Calculated properties

According to hybrid DFT (HSE06), cubic HfV2 [Fd-3m] (on the lattice of TaV2) has a calculated band-gap energy of 0.00 eV. In the lab, unstrained HfV2 (C15 Laves (MgCu2 type), Fd-3m) shows a band gap of 0 eV (a metal, no gap). At the PET-OMat-S (machine-learned potential) level, Pb3Sn2SeTe4 [R-3m] shows a volume per atom of 33.3 A^3/atom. According to hybrid DFT (HSE06), rhombohedral In3GaO6 [#146] has a calculated band-gap energy of 3.02 eV. At the DFT (PBEsol) level, rhombohedral SrReF6 [#148] (remark: doubtful) shows an electron effective mass m* of 3.59 m_0. According to DFT (PBEsol), rhombohedral Mn4STe3 [#160] (in the unit cell of Zn4STe3) has a calculated band-gap energy of 0.00 eV. At the DFT (r2SCAN) level, trigonal Al3PNSb [#156] shows a lowest zone-center optical phonon frequency (negative if imaginary) of 34.36 1/cm. According to DFT (PBEsol), orthorhombic PbCd4Se5 [#44] (under +1.8% shear between [100] and [010]) has a calculated direct band gap of 1.421 eV. According to DFT (PBEsol), SnCd2SSe2 [P3m1] has a volume per atom of 22.7 A^3/atom. According to PET-OMat-S (machine-learned potential), tetragonal SrPt2In2 [#139] has a bulk modulus B0 of 78 GPa. At the DFT (PBEsol) level, rhombohedral BaSnS3 [#167] shows an E_f of -1.10 eV per atom. At the DFT (r2SCAN) level, tetragonal HgZnTe2 [#122] shows a lowest zone-center optical phonon frequency (negative if imaginary) of 26.87 1/cm. At the hybrid DFT (HSE06) level, trigonal Cd5Hg3S8 [#156] (-2% (0001) biaxial strain) shows a volume per atom of 25.1 A^3/atom. According to LAK, CdZn4SeTe4 [R3m] (remark: doubtful: it includes the strain energy of another functional's geometry) has an E_f of -0.62 eV per atom. At the DFT (PBEsol) level, monoclinic ScGaAl2N4 [#10] shows an electron effective mass m* of 0.30 m_0. At the Stillinger-Weber (force field) level, Cd3Zn3S2Te4 [Cm] (+0.5% biaxial strain in the (001) plane) (remark: without LO-TO splitting) shows a maximum zone-center phonon frequency (no LO-TO splitting) of 396 1/cm. At the N12 level, monoclinic Cd2Hg2SSe2Te [#5] shows an E_f of -0.31 eV per atom. According to DFT (r2SCAN), KIrS2 [P-3m1] has an E_f of -0.87 eV per atom. According to rVV10, triclinic Pt2Te2Cl3F [#1] has a density of 6.800 g/cm^3, a mean NN distance of 2.441 Å, an a-axis lattice constant of 3.979 Å, a unit-cell parameter b of 6.675 Å, a c-axis lattice parameter of 7.521 Å and a ⟨dNN⟩ for Cl of 2.561 Å. At the DFT (PBEsol) level, monoclinic CoWMo6 [#12] (remark: not the ground state) shows a Hill-averaged Poisson ratio of 0.313, a polycrystalline longitudinal sound velocity of 6.099 km s⁻¹, a polycrystalline shear wave velocity of 3.180 km s⁻¹ and a Debye temperature from elastic constants of 430.8 K. At the DFT (r2SCAN) level, Zn3CdO2S2 [C2] (+1% biaxial strain in the (001) plane) shows an a-axis lattice constant of 11.24 Å, a unit-cell parameter b of 5.102 Å, a c-axis lattice parameter of 5.072 Å, a density of 5.105 g/cm^3, a mean NN distance of 2.103 Å and a d_min(Cd–first shell) of 2.223 Å. At the DFT (PBEsol) level, vacancy-ordered double perovskite Cs2SnBr6 (remark: without LO-TO splitting) shows a maximum zone-center phonon frequency (no LO-TO splitting) of 207 1/cm. When it is measured, the highest zone-centre phonon is 222 cm⁻¹ (298 K, nu3 (t1u) mode). At the vdW-DF3-opt2 level, orthorhombic Sc2Ti2SiGe [#74] shows an E_f of -0.74 eV per atom. According to optB86b-vdW, orthorhombic Pb2Sn2Se3Te [#47] has a volume per atom of 29.4 A^3/atom. At the DFT (PBEsol) level, tetragonal HfZrMoNi [#99] shows a volume per atom of 16.8 A^3/atom. At the DFT (PBEsol) level, hexagonal ZrAgAl [#187] shows a bulk modulus B0 of 118 GPa. According to hybrid DFT (HSE06), tetragonal AgIr7 [#123] (remark: without LO-TO splitting) has a maximum zone-center phonon frequency (no LO-TO splitting) of 212 1/cm. According to HISS+SOC, rhombohedral PbSn [#166] has a calculated band-gap energy of 0.00 eV. According to DFT (PBEsol), trigonal In4Al2As3Sb3 [#156] has an E_f of -0.15 eV per atom. At the DFT (r2SCAN) level, NaBeP [P-6m2] shows a lowest zone-center optical phonon frequency (negative if imaginary) of 152.2 1/cm. According to HSEsol, tetragonal MnAl [#123] has a calculated band-gap energy of 0.00 eV. According to DFT (PBEsol), CdRh2In [Fm-3m] (remark: without LO-TO splitting) has a maximum zone-center phonon frequency (no LO-TO splitting) of 194 1/cm. At the hybrid DFT (HSE06) level, tetragonal YLuV2O8 [#82] shows an elastic stiffness constant C13 of 103.2 GPa, an elastic stiffness constant C33 of 222.1 GPa, an elastic stiffness constant C44 of 61.05 GPa, a Hill-averaged Poisson ratio of 0.315, a polycrystalline longitudinal sound velocity of 6.441 km s⁻¹ and a polycrystalline shear wave velocity of 3.349 km s⁻¹.